According to PBEsol ΔSCF on r2SCAN+rVV10 geometries, a C atom (bonded to 2 O and C) of intact adsorbed EtCOOH on amorphous Al2O3 with 7.2 OH groups/nm² (coverage 0.90 × 10¹⁴ cm⁻²) (remark: one small patch, and a learned potential made the glass; the surface is metastable, as it has a lower form; less sure, as electrons probably drifted into a level that the hole pulls down) has a core-level C 1s binding energy (from the vacuum level of the adsorbate-free surface, calibrated to one measured line) of 294.72 eV. At the rev-vdW-DF2 level, the CH3NHC/Ru(10-11) adsorption system shows a shortest bond from adsorbate C to surface Ru of 2.07 Å, a shortest bond from adsorbate N to surface Ru of 2.39 Å, a longest C-N bond length within the adsorbate of 1.47 Å, a N-H bond length within the adsorbate of 1.02 Å and a C-H bond length within the adsorbate of 1.10 Å. According to PBE0-D3(BJ)//ωB97X-D3(BJ), gaseous GeMe2F2 (name: difluorodimethylgermane) (remark: not checked against measurements; the ion is at best metastable; a dipole-bound anion wouldn't show in this basis) has an adiabatic electron affinity of -0.21 eV. At the GGA-PBEsol level, the band of the Si-O stretch of O bonded to Hf and Si (mixed with the Hf-O stretch of O bonded to Hf and Si; one mode per cell) at the reacting site after the step O-H* + HfBr4 → O-HfBr3* + HBr on (101) surface of α-cristobalite SiO2 with 4.9 Q³ silanols/nm² (lateral cell size 1.6 nm²) (remark: not checked against measurements; the product may have lower forms; rough, from few k-points) shows an infrared intensity (per cell, summed over both in-plane directions) of 280 km/mol. At the LC-ωPBE-D3(BJ)/SMD//B3LYP-D4 level, the wet chemical oxidation of the Si-Si bond in silicon (cluster model SiH2(OH)-SiH3) by aqueous HO2⁻ (extra explicit H2O: 3, etchant: 1 mol/L, reaction type: multistep oxidation) (remark: this method missed its lab check) shows a Gibbs energy barrier at 25 °C (largest rise from the reactants or any minimum reached first) of 51.7 kJ/mol and a log10 of the Eyring rate per bond in s⁻¹ (25 °C, 1 mol/L of etchant) of 3.7. According to RPBE//rev-vdW-DF2, CHNCH(a) → HCN(a) + CH(a) at the Si-terminated MoSi2(112) surface, tetragonal polymorph (remark: the surface itself rearranges) has an activation barrier from the adsorbed reactant of 1.19 eV. According to RPBE on r2SCAN+rVV10 geometries, one Mg atom on free-standing monolayer 1T-SnS2 with one S vacancy in the upper face (remark: the same calculation in r2SCAN+rVV10 missed its lab check) has an energy relative to the free atom (at the transition state for passing through) of -1.16 eV and an energy relative to an adatom on the pristine sheet (at the transition state for passing through) of 0.58 eV. According to r2SCAN+rVV10, the etch step I(g) → I (on its neighbour Si), with the surface's Si-Si parted (the first reaction of I• near the Si-Si chain bond of (*Si)(*SiH)2SiI) on H-terminated Si(110) with one H per top-layer Si atom (lateral cell area of 1.25 nm²) (remark: without the halogen atom's spin-orbit coupling) has a zero-point correction to the transition-state energy (relative to the separated reactants) of -0.04 eV, a zero-point correction to the adsorption energy before reaction of -0.05 eV and a zero-point correction to the reaction energy (from the separated reactants to the product) of -0.01 eV.